r2SCAN molecular dynamics predicts that the recoil ejection of F from the surface of (110)-oriented molybdenum with 21.5 × 10¹⁴ fluorine atoms/cm² added to its bare surface (topmost F, bonded to 1 surface Mo atom, initial velocity along the outward normal, 0.84 nm² supercell, T = 0 K) (remark: this method missed its lab check on differences between elements' cohesive energies) has a threshold energy for recoil ejection of 5.59 eV and a ratio of threshold recoil energy to frozen-atom removal energy of 1.06.

r2SCAN molecular dynamics gives the recoil ejection of SiF(NH2) from the surface of β-Si3N4(0001) bearing 6.0 NH2/nm² and 6.0 NH/nm², then modified with 0.7 added HF/nm² (center-of-mass impulse on SiF(NH2) along the outward normal, with its Si atom 1.57 Å below the highest atom and 2 Si-N bonds to the substrate, cell area 1.50 nm², T = 0 K) (remark: not checked against measurements; may be off, as the trajectory didn't conserve energy well; a weaker kick sends it skimming sideways, and might free it in the end; the threshold for a recoil of one of its atoms alone could be quite different) a threshold recoil energy at which the Si leaves as SiF(NH)(NH2) of 13.0 eV.